With HSE06@PBE, we obtain for wurtzite ZnO(10-10) surface (5.7 Å thick layer) a calculated bandgap of 3.0 eV. Experiment gives bulk ZnO (wurtzite, P63mc) a band gap of 3.35 eV (300 K, direct). With HSE06@PBE, we obtain for alpha-Li<sub>3</sub>N(10-10) surface (9.4 Å thick layer) a calculated bandgap of 1.9 eV. Experimentally, bulk Li3N (P6/mmm) has a band gap of 2.2 eV (300 K). With GGA-PBEsol, we obtain for Li<sub>2</sub>IrGa(110) surface (F-43m, #216) (4.2 Å thick layer) a calculated bandgap of 0.0 eV. Calculations on In<sub>3</sub>GaScAlN<sub>6</sub> (Cm, #8) with rSCAN yield a calculated bandgap of 1.4 eV.